## MoSe2, ultrathin sheet, double layer, interlayer rotation 180°, Se–Se eclipsed across the interface
DFT (PBE) results
calculated smallest direct gap: 1.520 eV

## VS2, ultrathin sheet, double layer, interlayer rotation 180°, S–S eclipsed across the interface
PBE+D3(BJ) results
net spin moment: 0.29 μB/atom